With BEEF-vdW, we obtain for BaCa3P4As4 (Cm, No. 8) a mixing enthalpy with respect to P21/m BaPAs and P21/m CaPAs of 28.14 meV per atom.